DFT results

beta-Si3N4 in P63/m, Ga on Si's site; DD-RSH-CAM (remark: this method missed its lab check on levels); 0–0 transition energy for electron capture starting from charge state 0: 5.50 eV; reorganization energy for electron capture by the q = 0 defect: 1.01 eV; average phonon energy ⟨ħω⟩ for electron trapping at a defect of charge 0: 85 meV; lower-bound estimate of the Huang–Rhys parameter S for electron trapping in charge state 0: 11.9; classical nonradiative multiphonon (NMP) barrier for electron capture in charge state 0: 4.99 eV; free-to-bound emission peak (radiative electron capture, initial q = 0): 4.49 eV
osbornite (TiN), Ti monovacancy; RPBE (remark: not checked against measurements); relaxation volume ΔV_rel: -3.2 Å³; rate of change of formation energy with (001) in-plane biaxial tensile strain: 81 meV/%; dE_f/dε (uniaxial stress ∥ [100], tensile ε > 0): 33 meV/%
first transition state in the aqueous oxidation of the Si-Sn bond of Si(OH)3-SnH3 (a cluster model of SiGeSn) by HO2⁻, 3 further explicit waters, etchant at 1 mol/L, multistep oxidation; at this point: Si-O forms; ωB97M-V/SMD//B3LYP-D4; Wiberg bond order between the central Si and the leaving Sn: 0.84; IAO charge on the central Si atom: 1.50 e; IAO atomic charge on the departing Sn atom: 0.35 e; Si-O Wiberg bond order (forming bond): 0.26
Ni substituting for Cu at the (101)[010] symmetric tilt grain boundary in θ-CuAl2, one solute atom per 0.92 nm²; RPBE (remark: not checked against measurements; a lower structure of the clean boundary exists); E_seg,min (from a substitutional site in bulk CuAl₂, negative if bound): -0.10 eV